compound	symmetry	system	functional	remark	⁹¹Zr Fermi contact term A_iso [MHz]
monoclinic ZrO2	P2_1/c, monoclinic	Si–Ti complex (Si(Zr)–Ti(Zr)), charge +1, spin 1/2, about C1 symmetry, nucleus: Zr with 7 O at 2.04 to 2.28 Å, 2.18 Å from the atom with the most spin	HSE06	a lower, rearranged state exists; the isotropic part is numerically unsure by about 3 MHz; the isotropic part lacks core polarization	5.79